First-principles data

r2SCAN+rVV10 predicts that Im-3m Ta(100) on P213 RuSi(100), fit 2 has a shortest nearest-neighbour distance across the interface of 2.50 Å and a dipole potential step across the interface of -0.803 eV.
r2SCAN+rVV10 predicts that Fm-3m Pd(111) on a P6<sub>3</sub>/mmc MoS<sub>2</sub>(0001) substrate has a shortest nearest-neighbour distance across the interface of 2.38 Å and a dipole potential step across the interface of 0.212 eV.
r2SCAN+rVV10 gives Fd-3m ZnFe<sub>2</sub>O<sub>4</sub>(100) on a Fd-3m ZnGa<sub>2</sub>O<sub>4</sub>(100) substrate a shortest nearest-neighbour distance across the interface of 1.95 Å and a dipole potential step across the interface of -0.103 eV.
r2SCAN+rVV10 gives Fm-3m Pd(110) on an I-42d ZnGeAs<sub>2</sub>(110) substrate a shortest nearest-neighbour distance across the interface of 2.42 Å and a dipole potential step across the interface of 0.0114 eV.
r2SCAN+rVV10 gives Fd-3m C(110) on a P2<sub>1</sub>/m HfSe<sub>3</sub>(10-1) substrate, lattice match 4 a shortest nearest-neighbour distance across the interface of 2.04 Å.
r2SCAN+rVV10 predicts that P6/mmm YCu<sub>5</sub>(11-21) on a F-43m BP(110) substrate has a shortest nearest-neighbour distance across the interface of 2.03 Å and a dipole potential step across the interface of -1.62 eV.
r2SCAN+rVV10 predicts that Pnma NiGe(001) on R-3c Al2O3(01-12) has a shortest nearest-neighbour distance across the interface of 1.92 Å and a dipole potential step across the interface of 0.774 eV.
r2SCAN+rVV10 predicts that Pmmn Cu<sub>3</sub>Ge(100) on a P6<sub>3</sub>mc BeO(10-10) substrate has a shortest nearest-neighbour distance across the interface of 2.17 Å and a dipole potential step across the interface of 0.792 eV.
r2SCAN+rVV10 predicts that P6/mmm LaCu<sub>2</sub>(0001) on a P2/c YTaO<sub>4</sub>(001) substrate has a shortest nearest-neighbour distance across the interface of 2.27 Å and a dipole potential step across the interface of -0.995 eV.
r2SCAN+rVV10 gives I4/mcm W<sub>5</sub>Si<sub>3</sub>(100) on an I-42d SiO<sub>2</sub>(001) substrate a shortest nearest-neighbour distance across the interface of 2.16 Å and a dipole potential step across the interface of 0.145 eV.
r2SCAN+rVV10 gives P6<sub>3</sub>/mmc Nb<sub>2</sub>AlC(0001) on a Pnma YScO<sub>3</sub>(110) substrate a shortest nearest-neighbour distance across the interface of 1.79 Å and a dipole potential step across the interface of 1.94 eV.
r2SCAN+rVV10 gives P6<sub>3</sub>/mmc Ru(0001) on a Pn-3m SiC<sub>2</sub>N<sub>4</sub>(111) substrate a shortest nearest-neighbour distance across the interface of 2.14 Å.
r2SCAN+rVV10 gives P63/mcm Ta5N6(0001) on F-43m GaSb(111)B, fit 2 a shortest nearest-neighbour distance across the interface of 2.36 Å and a dipole potential step across the interface of -0.289 eV.
r2SCAN+rVV10 predicts that Pbcn V2C(010) on F-43m BP(110) has a shortest nearest-neighbour distance across the interface of 1.63 Å and a dipole potential step across the interface of -1.88 eV.
r2SCAN+rVV10 predicts that I4/mmm Gd2BiO2(001) on Pnma GdScO3(001) has a shortest nearest-neighbour distance across the interface of 2.31 Å and a dipole potential step across the interface of 1.59 eV.
r2SCAN+rVV10 gives Pnma TiSi(110) on a P2<sub>1</sub>/c La<sub>2</sub>SiO<sub>5</sub>(10-1) substrate a shortest nearest-neighbour distance across the interface of 1.92 Å and a dipole potential step across the interface of 1.13 eV.
r2SCAN+rVV10 gives P6<sub>3</sub>/mmc RhTe(10-11) on a Pnma SrZnO<sub>2</sub>(001) substrate a shortest nearest-neighbour distance across the interface of 2.07 Å and a dipole potential step across the interface of 1.40 eV.
r2SCAN+rVV10 gives Pnnm Pd<sub>2</sub>B(010) on a Pnma SrCaSi(100) substrate a shortest nearest-neighbour distance across the interface of 2.38 Å and a dipole potential step across the interface of 2.43 eV.
r2SCAN+rVV10 predicts that R-3c InF<sub>3</sub>(0001) on an I-42d SiO<sub>2</sub>(101) substrate has a shortest nearest-neighbour distance across the interface of 1.58 Å.
r2SCAN+rVV10 gives P4mm BaTiO3(100) on F-43m ScNiSb(100) a shortest nearest-neighbour distance across the interface of 1.99 Å.
r2SCAN+rVV10 predicts that Fm-3m TiN(100) on Pnma Cs2S(100) has a shortest nearest-neighbour distance across the interface of 3.31 Å and a dipole potential step across the interface of 0.885 eV.
r2SCAN+rVV10 predicts that C2/m Ni<sub>3</sub>Sn<sub>4</sub>(001) on a Pn-3m SiC<sub>2</sub>N<sub>4</sub>(110) substrate has a shortest nearest-neighbour distance across the interface of 2.00 Å and a dipole potential step across the interface of -1.10 eV.
r2SCAN+rVV10 gives Fd-3m Ge(100) on Imma SiB3(010), fit 2 a shortest nearest-neighbour distance across the interface of 2.04 Å.
r2SCAN+rVV10 predicts that Fm-3m TiN(100) on a Fm-3m CaF<sub>2</sub>(110) substrate has a shortest nearest-neighbour distance across the interface of 2.12 Å and a dipole potential step across the interface of 1.36 eV.